First-principles data

Crystal  Symmetry  Case  Method  Remark  Result
L12 AuCu$_3$  Pm$\bar{3}$m  crystal structure from r2SCAN  HSE06 + Boltzmann transport with a constant mean free path  not checked against measurements  three-axis average of the transverse orbital MR at a field-mean free path product of 100 T nm 2.2 %; three-axis average of the transverse orbital MR at a field-mean free path product of 1000 T nm 44 %; relative resistivity change from orbital motion in a longitudinal magnetic field, averaged over three axes at Bℓ = 100 T nm 0.47 %; relative resistivity change from orbital motion in a longitudinal magnetic field, averaged over three axes at Bℓ = 1000 T nm 9.4 %
Si(001)-(2×1) surface terminated with hydrogen except at the reaction site  -  band of the symmetric Si-H stretch of SiH2 bonded to Cl and Ge (one mode per cell) at the reacting site after the step SiH2Cl2(g) → SiH2Cl* + Cl* (at the two atoms of one dimer (bare Si and bare Ge)), in-plane cell area of 2.4 nm²  GGA-PBEsol  the product may have lower forms  average interatomic distance in the bonds that stretch 1.498 Å
gaseous ClO3F  -  name: fluorotrioxochlorine  ωB97M-V without VV10//ωB97X-D3(BJ)  -  dipole moment 0.11 D
surface reaction HCOOH_ads → COOH_ads + H_ads on Rh(111) with 6.0 × 10¹⁴ cm⁻² of preadsorbed CO  -  in-plane cell area 1.01 nm²  harmonic transition-state theory on r²SCAN+rVV10//rev-vdW-DF2  the same calculation in rev-vdW-DF2 missed its lab check on clean surfaces' barriers; the slab's lower magnetic state isn't used  log10 of the forward rate constant in s⁻¹ at 200 °C 7.6; log10 of the forward rate constant in s⁻¹ at 300 °C 8.3; log10 of the forward rate constant in s⁻¹ at 400 °C 8.8; log10(k$_{rev}$/s⁻¹) at 300 °C, per site at unit coverages 3.8
gaseous HfHF3⁻  -  doublet, anion of: trifluorohydridohafnium  ωB97X-D3(BJ)  -  Hf–H distance 1.922 Å; distance from the Hf centre to the nearest ligand F atom 1.966 Å; maximum Hf–F distance (central atom to ligand) 1.982 Å; minimum F-Hf-F angle 97 °; maximum F–Hf–F valence angle 160 °; minimum F-Hf-H angle 90 °
gaseous RuO2Cl2⁻  -  doublet, anion of: dichlorodioxoruthenium  ωB97X-D3(BJ)  -  r(Ru-O) (center to ligand) 1.694 Å; r(Ru-Cl) (center to ligand) 2.280 Å; Cl–Ru–Cl angle 92 °; minimum Cl-Ru-O angle 110 °; largest angle subtended at Ru by Cl and O 111 °; O–Ru–O angle 119 °
C/Mo(211) (bcc) with one C adatom per cell  -  slab supercell with a 146 Å² surface area per side  LAK + Boltzmann transport  the same calculation in r2SCAN missed its lab check  diffusivity of surface scattering, 1 - p (0 if perfectly specular) 0.603; excess resistivity × film thickness per surface, thick-film limit, mean over current directions 7.15 μΩ cm nm; resistivity increase due to surface scattering times film thickness, per surface, for thick films carrying current along [1$\bar{1}$$\bar{1}$] 6.26 μΩ cm nm; resistivity increase due to surface scattering times film thickness, per surface, for thick films carrying current along [01$\bar{1}$] 8.03 μΩ cm nm; diffuse scattering cross-section per defect, σ$_{diff}$ 34.7 Å²; Δ(ρt) relative to the clean surface, per defect per nm² 4.12 μΩ cm nm
α-Al$_2$O$_3$  -  silicon–vacancy defect pair ($\mathrm{Si_{Al}}$–$\mathrm{Vac_{O}}$), charge -1, atom: Al with 5 O at 1.87 to 2.07 Å and 1 Si at 2.34 Å, 2.0 Å from the defect  HSE06 ΔSCF on r²SCAN geometries  such values missed their lab check, which had only other elements  Al 2p binding energy shift with respect to the pristine bulk -1.79 eV
indium zinc oxide (amorphous, 1 In per 3 Zn)  -  Zn atom (bonded to 4 O at 1.96 to 2.03 Å) (the higher in coupling of 2 such), pristine structure from quench run 4  r²SCAN with semicore states  such values missed their lab check; a learned potential made the glass  ⁶⁷Zn quadrupole coupling C_Q (eQV_zz/h) 22.6 MHz
2-atom Pt cluster on bare NiSi(010), in the setting Pnma, whose b is the shortest axis  -  most stable isomer identified, with any surface reaction  RPBE  the same calculation in r2SCAN+rVV10 missed its lab check; may include a change of the surface itself; it reacts with the surface, and a lower structure may well be missing; the thin slab distorts; the surface is metastable, as it has a lower form  energy gain per atom on clustering of isolated adatoms (positive if clustering is favourable) 0.05 eV; ΔE per atom relative to bulk metal -1.07 eV; E$_b$/n relative to isolated gas-phase atoms (positive = bound) 5.90 eV
Ir_4/ZnO(10$\bar{1}$0) (wurtzite, bare surface)  -  most stable structure located, not reacted with the substrate  rev-vdW-DF2  the same calculation in r2SCAN+rVV10 missed its lab check; rests on an intact structure that is metastable against reacting with the surface; the flat form isn't level  energy gain per atom on clustering of isolated adatoms (positive if clustering is favourable) 2.16 eV; energy to remove one atom from the cluster as an isolated adatom 3.06 eV; ΔE per atom relative to bulk metal 2.68 eV; E$_b$/n relative to isolated gas-phase atoms (positive = bound) 5.03 eV; binding energy relative to separate adsorbed clusters of 2 and 2 atoms (positive if bound) 3.47 eV
borophosphosilicate glass (Si$_{28}$B$_6$P$_4$O$_{75}$, B:P:Si = 3:2:14)  -  one N2 molecule, bottleneck in one amorphous cell, ringed by 9 Si, 2 B and 11 O atoms, centred 1.99 Å from the closest atom of the unperturbed matrix, shortest contact d(N–B) = 2.56 Å  PBE0-D3(BJ) on r²SCAN+rVV10 geometries  not checked against measurements; the glass is a bond-switching model  permeation energy barrier ΔE$_{perm}$ (top of the easiest pathway through the glass, with the free gas as zero) 0.97 eV; migration energy E$_m$ (deepest site to the peak of the lowest-barrier path across the glass) 1.18 eV
gas-phase reaction FeCpEt(CO)2 → FeEt(CO)2 + Cp  -  -  PBE0-D3(BJ)  -  shortest Fe-C distance to the leaving ligand in the reactant 2.093 Å; longest Fe-C bond length to the leaving ligand in the reactant 2.101 Å; sum of Wiberg-Mayer bond orders to the leaving ligand 1.22; atoms-in-molecules (AIM) charge on the leaving ligand in the reactant -0.23 e; electronic bond dissociation energy without fragment relaxation 491 kJ mol⁻¹
amorphous InGaZnO_x (In/Ga/Zn molar ratio 1/3/2)  -  O atom (bonded to 1 Ga and 2 Zn; 3.70 Å from the defect) at an O vacancy holding one H (charge +1; as H on metal; the missing O was bonded to 2 Ga and 1 Zn; nearest metals Ga at 1.7 Å, Zn at 1.9 Å, Ga at 2.1 Å, Ga at 2.9 Å and In at 3.5 Å)  HSE06 on r²SCAN geometries  such values missed their lab check; a learned potential made the glass  electric quadrupole coupling constant C_Q of the O-17 nucleus 4.61 MHz
OH-terminated α-cristobalite SiO$_2$(101) with 4.9 single Si-OH groups per nm²  -  band of the bend of OH bonded to Si (the 2nd highest in wavenumber of 3 such; one mode per cell) at the reacting site after the step O-H* + SiMe2(NMe2)2 → O-SiMe(NMe2)2* + CH4, in-plane cell area of 1.6 nm²  rev-vdW-DF2  such values missed their lab check in r2SCAN+rVV10; the product may have lower forms  harmonic frequency 1030 cm⁻¹
antipolar orthorhombic (Pbca) ZrO2 with Y on 12.5% of the cation sites and compensating vacancies on 3.12% of the O sites, with the dopants clustered on neighbouring sites  -  σ = 0, Zr$_{28}$Y$_4$O$_{62}$ supercell  r²SCAN+rVV10  -  crystal volume per cation-sublattice site 34.41 Å^3
monoclinic (P21/c) ZrO2 with Co on 9.38% of the cation sites and compensating vacancies on 4.69% of the O sites  -  stress-free, one quasi-random Zr29Co3O61 cell  r²SCAN+rVV10  not checked against measurements  mean optical dielectric constant 4.82
the gas-phase dissociative electron attachment e⁻ + FeCpH(CO)2 → FeCp(CO)2 + H⁻  -  -  PBE0-D3(BJ)//ωB97X-D3(BJ)  not checked against measurements  thermochemical threshold at 0 K 1.89 eV
hexagonal La$_2$O$_3$  P$\bar{3}$m1  $\mathrm{In_{i}}$ diffusion, path: the lowest for long-range travel within one plane, charge +1  GGA-PBEsol  a rival form or path lies close; not checked against measurements  activation volume for migration (positive when the barrier increases with pressure) 21.4 Å^3; rate of change of the diffusion barrier with equibiaxial tensile strain in the (001) plane 224 meV/%; lowest (signed) strain coefficient of the migration energy among orientations, under uniaxial tension along [100] 2 meV/%; max. dE_m/dε over orientations (uniaxial stress ∥ [100], tensile ε > 0) 129 meV/%
rutile TiO2 with 2 Ga for Ti and 1 O vacancy in 8 formula units  -  lowest arrangement found, (110) film at 0% biaxial strain, space group P1  GGA-PBEsol  not checked against measurements; for one orientation of the dopants  E(strained) − E(stress-free) 0.0 meV per formula unit; mean in-plane stress σ$_∥$ (tension positive) 0.0 GPa
amorphous InGaZnO4 (cooled at 3 K/ps)  -  H atom (neighbours Ga at 1.71 Å (which has 4 O), Zn at 1.82 Å (4 O), Zn at 1.89 Å (4 O); nearest O at 2.52 and 2.56 Å) at an O vacancy holding one H (charge +1; as H on metal; the missing O was bonded to 1 In, 1 Ga and 2 Zn; nearest metals Zn at 1.7 Å, Zn at 1.8 Å, Ga at 2.1 Å, In at 3.0 Å and Zn at 3.2 Å)  HSE06 on r²SCAN geometries  such values missed their lab check, which had only other elements; a learned potential made the glass; includes a lasting rearrangement of the glass  ²H quadrupole coupling C_Q (eQV_zz/h) 0.058 MHz; EFG tensor asymmetry 0.66
isolated Ne⁰–Cl⁰ atom pair  -  lowest state found, positive when the dipole vector (− to +) points toward Cl  scalar-relativistic r²SCAN  -  dipole moment at R = 1.5 Å -2.58 D; dipole moment at R = 1.6 Å -2.17 D; dipole moment at R = 1.8 Å -1.47 D; dipole moment at R = 2 Å -0.96 D; dipole moment at R = 2.2 Å -0.60 D; dipole moment at R = 2.4 Å -0.37 D
H-passivated Ge(100)-(2×1), each dimer atom bonded to one H  -  reaction Ge-H* + Hf(NMe2)4 → Ge-Hf(NMe2)3* + HNMe2 (ligand exchange on a hydrogen-ended surface), A = 1.28 nm² per surface cell  r²SCAN+rVV10  -  Hf-Ge internuclear distance across the new bond in the optimized product structure 2.78 Å
BaZn2Sn2  P4/nmm  r2SCAN structure  HSE06 + Boltzmann transport with a constant relaxation time  the same calculation in r2SCAN missed its lab check on Hall coefficients for a constant mean free path; may not be converged; so anisotropic that a polycrystal's value can lie far from the mean  ordinary Hall effect (OHE) coefficient in a weak a-axis magnetic field at 295 K (negative for electrons) 3.67 ×10⁻¹⁰ m³/C; 295 K low-field ordinary Hall coefficient (B along c, electrons negative, holes positive) 0.669 ×10⁻¹⁰ m³/C; ordinary ⟨R$_H$⟩ (295 K, B → 0, orientation average) 2.67 ×10⁻¹⁰ m³/C